Calculated properties

orthorhombic Fe3Zn (Immm) by MACE-MPA-0 (machine-learned potential) => cell volume per atom 12.3 A^3/atom
trigonal TaNb2S3Se3 (P3m1) by PBEsol+DMFT => maximum PM-phase persistent d-shell moment 0.180 μ_B, largest instantaneous d-shell magnetic moment 1.694 μ_B, m*/m_band 1.094